Calculated properties

InGeTe3 (P-31m), ultrathin sheet, 2 layers thick by HSE12 -> conduction band minimum below the vacuum level 4.2 eV
BaPtP2 (P2/m), neutral platinum-on-phosphorus antisite defect, calculated in a cell of 32 atoms by HSE06 hybrid DFT -> DOS within ~0.4 eV of EF 0.152 states/eV per atom
Au2AgCuIn (R3m), (11-20) surface plane, slab thickness = 8.9 Å by optPBE-vdW -> electron work function 4.5 eV
johachidolite CaAlB3O7, cadmium substitutional on aluminum, 1/4 substitution by optB88-vdW (remark: doubtful: it includes the strain energy of another functional's geometry) -> energy of substitution 7.8 eV
Mg14InSn (P4/mmm), neutral Mg vacancy (site 3 of 5), 32-atom cell, from the pure elements by r2SCAN meta-GGA -> formation enthalpy 0.6 eV
LaRhGe (I41md), (110) surface plane, slab thickness = 6.1 Å by HISS+SOC -> electron work function 2.5 eV
Hf3GaN2 (P63/mmc) by r2SCAN+SOC -> ΔHf -1.4 eV/atom
InGaSSe (Pmn21) by HISS -> computed bandgap energy 2.2 eV
TaCu (P4/nmm) by DFT (PBEsol) -> DOS within ~0.2 eV of EF 0.756 states/eV per atom, Fermi-surface average of vF 4.562 10⁵ m/s, G_Hill 43.29 GPa, VRH-averaged elastic modulus E 120.8 GPa, C11 260.3 GPa, C12 165.7 GPa
Mg2CdZnS4 (I-42m), bismuth substitutional on cadmium, 1/4 substitution by r2SCANh (remark: doubtful) -> computed widest band gap in the vicinity of the Fermi level 1.307 eV, M_tot per cell 0.500 Bohr magnetons, maximum site-projected spin moment 0.150 Bohr magnetons
Sr2MnS2F2 (P-4m2), neutral strontium monovacancy, calculated in a cell of 28 atoms by HSE06 hybrid DFT (remark: doubtful) -> M_tot per cell 0.500 Bohr magnetons, maximum site-projected spin moment 4.200 Bohr magnetons
ordered Ta0.25Nb0.75N (Imm2) by r2SCAN meta-GGA -> ΔHf -1.4 eV/atom
Ca6AgGa5 (Cmmm), neutral Ca interstitial, 36-atom cell by r2SCAN+rVV10 -> DOS within ~0.4 eV of EF 0.462 states/eV per atom
Ag2Cu3Al (P2/m), (001) surface plane, slab thickness = 13.1 Å by SCAN+rVV10 -> electron work function 4.8 eV
Mg2MnSe3 (Imm2), (100) surface plane, slab thickness = 6.3 Å by HSE06 hybrid DFT (remark: not the ground state) -> ionization potential 6.1 eV
GaAlBN3 (Cmc21) by HSE06 hybrid DFT -> computed widest band gap in the vicinity of the Fermi level 5.034 eV, computed energy separation between the highest filled and lowest empty states 5.034 eV
CsTeSe3 (P21/c) by DFT (PBEsol) -> computed minimum direct band gap 0.870 eV
Sb3O4Cl (P2/c), neutral O vacancy (2-fold site), 32-atom cell by HSE06 hybrid DFT -> computed widest band gap in the vicinity of the Fermi level 2.756 eV, computed energy separation between the highest filled and lowest empty states 2.756 eV
Y3Sc7 (C2/m), (110) surface plane, slab thickness = 9.0 Å by SG4 (remark: doubtful: it includes the strain energy of another functional's geometry) -> surface energy per unit area 1.3 J m-2
Cu3Au-type TiPt3, cobalt substitutional on titanium, 1/8 substitution by r2SCAN meta-GGA -> a 3.914 Å, avg. dopant–NN distance (12 neighbors) 2.784 Å, atomic volume change ΔΩ/Ω0 -0.498 %
BeTl2GeTe4 (I-42m), (001) surface plane, slab thickness = 6.5 Å by HSEsol -> computed minimum direct band gap 0.864 eV
ordered W0.5Mo0.5Al5 (P312), neutral tungsten-on-aluminum antisite defect (site 2 of 5), calculated in a cell of 36 atoms by BEEF-vdW -> DOS within ~0.4 eV of EF 0.299 states/eV per atom
NbRu3Ge2 (P4/mmm), (110) surface, 10.6 Å film by r2SCAN+D3(BJ)+SOC -> DOS within ~0.2 eV of EF 0.401 states/eV per atom
K2LaRuO6 (Fm-3m) by BLYP -> DOS within ~0.4 eV of EF 0.490 states/eV per atom